First-principles data

HSE06 run on N2 S1 Th2 in P-3m1, (11-20) surface plane, slab thickness = 15.9 Å finished: ionization energy = 4.12 eV
HSE06@PBE run on Bi1 S1 Sb1 Te2 in Cm finished: calculated smallest direct gap = 0.870 eV
PBEsol run on B1 Cr2 Pt6 in Fm-3m, (111) surface plane, slab thickness = 4.6 Å finished: mean distance to the nearest neighbour = 2.229 Å, distance between the film's outermost nuclei = 2.574 Å, shortest distance between two atoms = 2.116 Å
HISS+SOC run on Ag1 Nb1 Rb2 S4 in Fddd, (010) surface plane, slab thickness = 6.8 Å finished: ionization energy = 5.71 eV
HISS run on Cs1 F6 Fe1 Ga1 in P312, (11-20) surface plane, slab thickness = 10.8 Å finished: magnetic moment = 0.44 μB per atom
PBEsol run on HfTiN2O in I4mm, V substituting for Ti, 1 in 5 (remark: doubtful: the moment doesn't fit the electron count, so bands are partly filled on this k-mesh) finished: net spin moment of the cell = 0.777 μB, largest spin moment on one atom = 0.567 μB
vdW-DF2 run on Ti3InN2 in P63/mmc, neutral H interstitial, 48-atom cell, from the pure elements (remark: doubtful: it includes the strain energy of another functional's geometry) finished: formation energy = 0.79 eV
r2SCAN run on VCo3 in Pm-3m, Al substituting for Co, 1 in 24 finished: lattice constant a = 3.490 Å, mean distance from the doped site to its 12 nearest neighbours = 2.514 Å, change in volume per atom = 1.193 %
PBEsol run on Ba2ScSbO6 in Fm-3m, S substituting for O, 1 in 24 finished: substitution energy = 4.09 eV
r2SCAN run on Al3 Ca2 Sn1 Zn4 in C222 finished: density = 4.551 g/cm³, mean distance to the nearest neighbour = 2.660 Å, lattice constant a = 5.843 Å, lattice constant b = 11.57 Å, lattice constant c = 5.841 Å, mean distance from Al to its 8 nearest neighbours = 2.779 Å
PET-OMAD-S (machine-learned potential) run on Au1 Ba2 Ca1 in P4/mmm, neutral calcium monovacancy (V_Ca), 32-atom supercell, referenced to the pure elements finished: formation energy = 0.57 eV
optB88-vdW run on Ca3Pd4Al4 in I-42m, neutral Ca vacancy (site 2 of 2), 33-atom cell, from the pure elements (remark: doubtful: it includes the strain energy of another functional's geometry) finished: formation energy = 2.45 eV